Calculated properties

- VRe (Pm-3m): RPA@r²SCAN ΔE relative to Imma -46.86 meV atom⁻¹